First-principles data

monoclinic La2Zr2O7 [C2/m, No. 12], (110) face, outermost layer O, subsurface O and La; DFT-r2SCAN; surface energy γ: 1.0 J/m^2
monoclinic La2AuP2O [C2/m, No. 12], (20-3) face, outermost layer P, subsurface O; DFT-r2SCAN; directionally averaged tensile surface stress: 0.9 N/m
rhombohedral Bi3InO6 [R-3, No. 148], interstitial Bi; r2SCAN with HSE06 band edges (remark: further charges may be stable); emission FWHM at 300 K for hole capture in charge state +1: 0.53 eV
MgGa2O4 [P4122], (110) surface, ending in half a plane of Ga over MgGaO4; DFT-r2SCAN; outward displacement of the outermost Ga atoms relative to the slab centre: -1.21 Å